Calculated properties

hydroxylated anatase TiO2(001) surface (4.7 terminal OH/nm²), surface Ti atom (bonded to 5 O, and to N of the adsorbate; 1.6 Å below the adsorbate-free surface's top heavy atom) beside intact adsorbed trisilylamine, adsorption density 0.78 nm⁻²
functional: PBEsol ΔSCF on r2SCAN+rVV10 geometries
remark: its lab check passed, but had no case like this; the real surface's full reconstruction is left out; its calibration, in a metal, may not carry over; less sure for a transition metal in a compound
E_B(Ti 2p3/2) (adsorbate-free surface E_vac = 0, calibrated to one experimental line): 462.95 eV

4H-SiC (P63mc), Mg on Si's site next to vanadium (V, which isn't a vacancy) on Si's site, 4H polytype, charge -2, C1 symmetry
functional: DFT-r2SCAN
average distance between the defect Mg atom and 4 neighboring C atoms: 2.086 Å
total spin magnetic moment: 1 μB

interstitial Ag in amorphous ZrSiO4, averaged over the lowest-energy site in each cell
functional: HSE06 on r2SCAN geometries
remark: not checked against measurements; a learned potential made the glass; a charge between them is left out, as it didn't stay on the guest
transition level ε(-1/+1) measured from the VBM: 4.51 eV

an extra Mg atom in amorphous TiB2, relaxed from the largest voids, mean over sites
functional: PBEsol on r2SCAN geometries
remark: the same calculation in r2SCAN missed its lab check; a learned potential made the glass; the glass settled further at some sites; other atoms move most in some hops; single hops understate the barrier to diffusion
lowest hopping barrier (single jump): 4.21 eV

Sc-doped polar orthorhombic Hf0.5Zr0.5O2 (Pca2₁) with Sc on 12.5% of cation sites and charge-compensating vacancies on 3.12% of O sites, film orientation (001), biaxial strain 0%, one Hf14Zr14Sc4O62 SQS, switching path: uniform, via tetragonal
functional: DFT-r2SCAN
remark: the same calculation in r2SCAN+rVV10 missed its lab check; real films switch at far lower fields
intrinsic switching field from the maximum slope of the energy path, forward: 6.3 MV/cm
E_c,int from the path's maximum slope, backward direction: 5.6 MV/cm

bare Ir(111), recoil ejection of Ir from the surface, kick 25° from the outward normal at a random open azimuth to the Ir atom, which has 9 Ir-Ir bonds to the surface and is outermost, 0.76 nm² cell at 0 K
functional: PBEsol on r2SCAN geometries
remark: the same calculation in r2SCAN missed its lab check on differences between elements' cohesive energies
frozen-geometry removal energy E_rem of neutral Ir: 10.39 eV

yttrium-doped wurtzite Al0.67Sc0.33N (16.7% of cation sites), (0001) film, in-plane biaxial strain +1%, a single quasi-random Al24Sc16Y8N48 configuration, best (lowest) unconstrained path found for reversing P in 48 f.u.
functional: DFT-r2SCAN
remark: not checked against measurements
polarization reversal barrier: 38.8 meV per formula unit

a-In-Zn-O (cation ratio In:Zn = 1:2), O atom (bonded to 2 In and 2 Zn; to 2 In and 3 Zn without the defect; 2.68 Å from the defect) at interstitial H (charge -1; as a hydroxyl; nearest metals Zn at 2.4 Å, Zn at 2.5 Å, In at 2.9 Å, Zn at 3.0 Å and In at 3.1 Å)
functional: DFT-r2SCAN
remark: not checked against measurements; a learned potential made the glass; it may ionize in a larger cell; metals trap two of the electrons, and in HSE06 such forms are almost never as stable as charge +1; includes a lasting rearrangement of the glass; without the cell's charged background, about 0.2 eV higher per unit of positive charge; with the core hole its sign may differ
O 1s BE shift (initial state only) vs. mean O BE of the defect-free film: -0.13 eV
defect-induced initial-state shift in the O 1s binding energy of the same atom: -0.05 eV

abstraction IrCl3(g) + SiCl3(g) → IrCl2(g) + SiCl4(g)
functional: r2SCAN-D4//ωB97X-D3(BJ)
remark: the same calculation in ωB97M-V missed its lab check on transition metals' reaction enthalpies; strong spin-orbit coupling is left out
298 K reaction enthalpy: -184.3 kJ mol⁻¹

aqueous cleavage of the Si-O bond of SiF-O at a corner of the prism Si6O9, on the edge between its two triangles, whose other corners bear H (a cluster model of SiO2) by HF with H3O⁺, 3 additional explicit water molecules, 1 M preassociated etchant, associative pathway
functional: PBE0-D3(BJ)/SMD//B3LYP-D4
remark: this method missed its lab check; the change with temperature is unreliable
decadic logarithm of the Eyring–Polanyi rate per bond in s⁻¹ at 80 °C with the pre-formed etchant complex at 1 mol dm⁻³: 1.1

amorphous mixed oxide of indium, gallium and zinc in the atomic proportions 3:2:1, O atom (bonded to 2 In and 1 Ga; 2.48 Å from the defect) at interstitial H (charge -1; as a hydroxyl; nearest metals Ga at 2.4 Å, Ga at 2.5 Å, Zn at 2.5 Å, In at 2.7 Å and In at 2.7 Å)
functional: HSE06 on r2SCAN geometries
remark: such values missed their lab check; a learned potential made the glass; it may ionize in a larger cell; metals trap two of the electrons, and in HSE06 such forms are almost never as stable as charge +1
NQCC C_Q for ¹⁷O: 4.65 MHz

an O vacancy holding one H in amorphous In-W-Zn oxide (In:W:Zn = 3:1:2)
functional: DFT-HSE06
remark: a learned potential made the glass; not checked against measurements; the RPA puts such levels lower in energy; single trapped electrons weren't searched, and may be lower in hybrids; at some sites another trap is over 1 eV lower
site-to-site standard deviation of the +1/-1 thermodynamic transition level: 0.31 eV
site-to-site standard deviation of the +1/-1 thermodynamic transition level, allowing any energy-lowering hop in each charge state: 0.33 eV

silicon-I, platinum–indium complex (Pt_Si–In_Si), charge 0, spin 1/2, about Cs symmetry, nucleus: Si with 3 Si at 2.32 to 2.34 Å and 1 In at 2.54 Å, 6.22 Å from the atom with the most spin
functional: DFT-HSE06
remark: the isotropic part lacks core polarization
isotropic ²⁹Si hyperfine parameter A_iso: -21.2 MHz
axial spin-dipolar term b of the ²⁹Si A-tensor (A∥ = a_iso + 2b): -6.86 MHz

α-cristobalite SiO2(101) with a single-silanol density of 4.9 nm⁻², reaction O-SiH2(NHtBu)* + N2O → O-SiH(NHtBu)(OH)* + N2 (oxidant's insertion; following O-H* + SiH2(NHtBu)2 → O-SiH2(NHtBu)* + tBuNH2; the grafted Si is bonded to one O of the surface), cell area 1.63 nm²
functional: HSE06-D3(BJ)//r2SCAN+rVV10 with a CCSD(T) cluster correction
remark: not checked against measurements
adsorption energy E_ads of the reactant (negative = exothermic): -0.29 eV
reaction energy with reactants and products at infinite separation: -4.80 eV
energy of the adsorbed products relative to the separated reactants, prior to desorption: -4.95 eV
ΔE for desorption of the volatile product: 0.14 eV

bilayer of BiTeCl (Te-Bi-Cl from the bottom) in AbC BaC stacking, anion positions in capital letters, lowest atomic plane first
functional: rev-vdW-DF2
remark: not checked against measurements
vacuum-aligned VBM (upper-side vacuum): -7.048 eV
conduction-band minimum (CBM) measured from the upper-surface vacuum level: -6.054 eV

reaction AlH(iPr-amd)* → Al(iPr-amd)* + H* on Al-terminated Ni2Al3(10-11), iPr-amd: N,N'-diisopropylacetamidinate
functional: harmonic transition-state theory on r2SCAN+rVV10//rev-vdW-DF2
remark: the same calculation in rev-vdW-DF2 missed its lab check on barriers
log10 k_f(200 °C) in s⁻¹: 6.4
log10 k_f(300 °C) in s⁻¹: 8.1
log10 k_f(400 °C) in s⁻¹: 9.4
log10 of the backward rate constant in site⁻¹ s⁻¹ at 300 °C and unit coverages: 11.0